According to r²SCAN+rVV10, a surface Pd atom (bonded to 9 Pd, and to F of the adsorbate; level with the adsorbate-free surface's top heavy atom; one of 6 alike) beside reacted XeF2 (split into Xe (on Pd) and 2 × F (on Pd)) on Pd(111) (clean surface) (surface concentration Γ = 0.95 nm⁻²) (remark: other products may be lower) has a d<sub>min</sub>(Pd–Pd) of 2.67 angstrom, a d<sub>max</sub>(Pd–Pd) of 2.85 angstrom and a bond length between surface Pd and adsorbate F of 2.21 angstrom.